First-principles data

carbon adatom layer on (110)-oriented tetragonal-phase MoSi2 with Mo/Si surface termination, slab area 1.25 × 10⁻¹⁴ cm² per cell / rev-vdW-DF2 (remark: not checked against measurements; the surface itself rearranges; at best metastable in rev-vdW-DF2; may be far too high, as forms that rebuild the surface were set aside) / average formation energy per adsorbate with respect to CH4 and H2 gases, 9.6 adsorbates/nm² 2.45 eV
an adlayer of CH on Mo(111), 1.2 nm² cell / optB88-vdW//rev-vdW-DF2 / average formation energy per adsorbate with respect to CH4 and H2 gases, 0.8 adsorbates/nm² 0.63 eV / average formation energy per adsorbate with respect to CH4 and H2 gases, 3.3 adsorbates/nm² 0.43 eV / average formation energy per adsorbate with respect to CH4 and H2 gases, 5.8 adsorbates/nm² 0.41 eV
atomic F adsorbed on Si-terminated RhSi(011) (MnP structure type, axes b < a < c), slab area 1.58 × 10⁻¹⁴ cm² per cell / RPBE//rev-vdW-DF2 (remark: not checked against measurements; the surface itself rearranges; may be far too high, as forms that rebuild the surface were set aside) / mean reaction energy per adsorbate for forming the adlayer from F2(g), at 12.6 nm⁻² -3.31 eV / mean reaction energy per adsorbate for forming the adlayer from F2(g), at 17.7 nm⁻² -3.03 eV / mean reaction energy per adsorbate for forming the adlayer from F2(g), at 18.9 nm⁻² -2.96 eV
an adlayer of hfac on Ir(111), 1.61 nm² cell, hfac: hexafluoroacetylacetonate / rev-vdW-DF2 (remark: not checked against measurements) / average formation energy per adsorbate at a coverage of 0.6 nm⁻², relative to gas-phase H2O, CH4, HF and H2 8.55 eV / average formation energy per adsorbate at a coverage of 1.9 nm⁻², relative to gas-phase H2O, CH4, HF and H2 8.47 eV / average formation energy per adsorbate at a coverage of 2.5 nm⁻², relative to gas-phase H2O, CH4, HF and H2 8.59 eV / average formation energy per adsorbate at a coverage of 3.1 nm⁻², relative to gas-phase H2O, CH4, HF and H2 8.93 eV
adlayer of hfac on Cu(111), 1.41 nm² cell, hfac: hexafluoroacetylacetonate / r²SCAN+rVV10//rev-vdW-DF2 (remark: not checked against measurements; lies above a mixture of thinner and denser layers in rev-vdW-DF2) / average formation energy per adsorbate at a coverage of 1.4 nm⁻², relative to gas-phase H2O, CH4, HF and H2 9.59 eV
an adlayer of Me-amd on Ru(10-11), 1.59 nm² cell, Me-amd: N,N'-dimethylacetamidinate / optB88-vdW//rev-vdW-DF2 (remark: not checked against measurements) / adsorbate formation energy, averaged over all adsorbates at 0.6/nm², with respect to CH4(g), NH3(g) and H2(g) 1.95 eV / adsorbate formation energy, averaged over all adsorbates at 1.3/nm², with respect to CH4(g), NH3(g) and H2(g) 2.05 eV / adsorbate formation energy, averaged over all adsorbates at 1.9/nm², with respect to CH4(g), NH3(g) and H2(g) 2.12 eV / adsorbate formation energy, averaged over all adsorbates at 2.5/nm², with respect to CH4(g), NH3(g) and H2(g) 2.17 eV / adsorbate formation energy, averaged over all adsorbates at 3.2/nm², with respect to CH4(g), NH3(g) and H2(g) 2.46 eV / adsorbate formation energy, averaged over all adsorbates at 3.8/nm², with respect to CH4(g), NH3(g) and H2(g) 2.77 eV
adlayer of OH on the Si-terminated (10-12) surface of NbSi2, slab area 1.53 × 10⁻¹⁴ cm² per cell / rev-vdW-DF2 (remark: not checked against measurements; the surface itself rearranges; at best metastable in rev-vdW-DF2; may be far too high, as forms that rebuild the surface were set aside) / average formation energy per adsorbate with respect to H2O and H2 gases, 19.6 adsorbates/nm² -0.86 eV
an adlayer of SiF on Si-terminated C49-TiSi2(021) (axes a < c < b), 1.36 nm² cell / RPBE//rev-vdW-DF2 (remark: not checked against measurements) / adsorbate formation energy, averaged over all adsorbates at 0.7/nm², with respect to HF(g), SiH4(g) and H2(g) -1.37 eV / adsorbate formation energy, averaged over all adsorbates at 2.2/nm², with respect to HF(g), SiH4(g) and H2(g) -1.31 eV / adsorbate formation energy, averaged over all adsorbates at 3.7/nm², with respect to HF(g), SiH4(g) and H2(g) -1.16 eV / adsorbate formation energy, averaged over all adsorbates at 11.1/nm², with respect to HF(g), SiH4(g) and H2(g) -0.75 eV
an adlayer of OH on Ni/Si-terminated NiSi(111), 1.16 nm² cell / rev-vdW-DF2 (remark: not checked against measurements; the surface itself rearranges) / average formation energy per adsorbate with respect to H2O and H2 gases, 12.1 adsorbates/nm² -0.99 eV
an adlayer of CN on Ni-terminated δ-Ni2Si(100) (axes b < a < c), 1.05 nm² cell / r²SCAN+rVV10//rev-vdW-DF2 (remark: not checked against measurements; the surface itself rearranges; at best metastable in rev-vdW-DF2) / adsorbate formation energy, averaged over all adsorbates at 9.6/nm², with respect to CH4(g), NH3(g) and H2(g) 3.15 eV
atomic F adlayer on Ni(111), slab area 0.85 × 10⁻¹⁴ cm² per cell / r²SCAN+rVV10//rev-vdW-DF2 (remark: not checked against measurements) / mean reaction energy per adsorbate for forming the adlayer from F2(g), at 1.2 nm⁻² -3.49 eV
O-adsorbed IrSi(011) (Si termination, axis order b < a < c), slab area 1.57 × 10⁻¹⁴ cm² per cell / RPBE//rev-vdW-DF2 (remark: not checked against measurements; the surface itself rearranges; lies above a mixture of thinner and denser layers in rev-vdW-DF2) / mean reaction energy per adsorbate for forming the adlayer from O2(g), at 5.1 nm⁻² -2.05 eV
Al(CH3) adlayer on the Al-terminated θ-CuAl2(001) surface, slab area 1.46 × 10⁻¹⁴ cm² per cell / RPBE//rev-vdW-DF2 (remark: not checked against measurements; the surface itself rearranges; lies above a mixture of thinner and denser layers in rev-vdW-DF2) / average formation energy per adsorbate with respect to solid Al, CH4 gas and H2 gas, 2.7 adsorbates/nm² 0.33 eV / average formation energy per adsorbate with respect to solid Al, CH4 gas and H2 gas, 4.1 adsorbates/nm² 0.39 eV
an adlayer of atomic Br on Al/Sc-terminated Al3Sc(111), 1.16 nm² cell / optB88-vdW//rev-vdW-DF2 (remark: not checked against measurements; lies above a mixture of thinner and denser layers in rev-vdW-DF2) / mean reaction energy per adsorbate for forming the adlayer from Br2(g), at 8.6 nm⁻² -1.97 eV
atomic O adlayer on Pt(111), slab area 1.29 × 10⁻¹⁴ cm² per cell / r²SCAN+rVV10//rev-vdW-DF2 (remark: the surface itself rearranges; at best metastable in rev-vdW-DF2) / mean reaction energy per adsorbate for forming the adlayer from O2(g), at 11.7 nm⁻² -0.85 eV
atomic bromine adsorbed as a layer on Al-terminated Al3Ta(110), slab area 1.4 × 10⁻¹⁴ cm² per cell / RPBE//rev-vdW-DF2 (remark: not checked against measurements; the surface itself rearranges; may be far too high, as forms that rebuild the surface were set aside) / mean reaction energy per adsorbate for forming the adlayer from Br2(g), at 7.9 nm⁻² -1.49 eV / mean reaction energy per adsorbate for forming the adlayer from Br2(g), at 8.6 nm⁻² -1.38 eV / mean reaction energy per adsorbate for forming the adlayer from Br2(g), at 10.0 nm⁻² -1.17 eV